DFT-HSE06 predicts that monoclinic cadmium hafnium tin oxide (Cd2HfSnO6) [No. 14] has a computed energy band gap of 3.59 eV.
DFT-r2SCAN predicts that triclinic Sn3Te2S2 [No. 2] has a mean density of states in a window of roughly ±0.4 eV centred on EF of 0.349 states/eV per atom.
r²SCAN+D3(BJ) predicts that neutral interstitial Ag in rhombohedral Sr-Ag-Zn compound SrAg2Zn [No. 160] (32 atoms per supercell, pure elements as reference) has an energy of formation of 0.10 eV.
DFT-HSE06 gives Zn substituting for Ag (site 4 of 4) in Ag4HgGe2S7 [Cc] (1 in 8) a computed largest eigenvalue gap in the neighborhood of the Fermi level of 1.212 eV and a computed energy separation between the highest filled and lowest empty states of 0.000 eV.
HISS gives tetragonal Mg-In-Ga compound Mg2InGa [No. 123] a mean density of states in a window of roughly ±0.4 eV centred on EF of 0.329 states/eV per atom.
BLYP gives the (001) surface of Pd2Zn3Al2 [C2/m] (12.6 Å film) a work function φ of 3.98 eV.
DFT-HSE06 predicts that the orthorhombic Ba2CdAsBi (110) surface [No. 36] (4.6 Å thick) has an electron affinity χ of 1.88 eV.
DFT-r2SCAN gives monoclinic molybdenum chromium arsenide (MoCrAs4) [No. 8] an atomic volume of 16.1 Å³/atom.
MACE-MPA-0 (machine-learned potential) predicts that the tetragonal Ag-Cu compound Ag2Cu5 (100) surface [No. 139] (4.1 Å thick) has a surface energy of 1.22 J m-2.
DFT-r2SCAN predicts that monoclinic Ba-Au-Al compound BaAu2Al3 [No. 12] has a computed energy band gap of 0.00 eV.
r²SCAN-L gives Sb substituting for Ge (3-fold site) in monoclinic Hf2Ge3SiN8 [No. 8] (on 1 of 6 sublattice sites) (remark: doubtful: it includes the strain energy of another functional's geometry) an energy of substitution of 1.79 eV.
PBEsol+DMFT gives the (100) surface of La3Fe2N3P2 [I4/mmm] (3.8 Å film) a maximum long-time d-shell magnetic moment in the paramagnetic phase of 1.763 μ_B and a maximum instantaneous local moment of a d shell of 2.336 μ_B.